First-principles data

## bare W(110), reaction Si2Cl6 → Si2Cl5* + Cl* at a full inhibitor layer of butanethiol (bound by BuSH → C4H9* + S* + ½ H2; 2.7 per nm²), 1.48 nm² cell
r2SCAN+rVV10 results
remark: an unconfirmed saddle
rTS(Cl–Si), shortest of 3 reacting contacts: 2.05 Å
TS Cl–Si distance (reacting, longest of 3): 2.22 Å
reacting Si-W distance at the transition state: 4.13 Å
reacting Cl-W distance at the transition state: 2.64 Å
r‡(Si–Si) of the reacting pair: 2.40 Å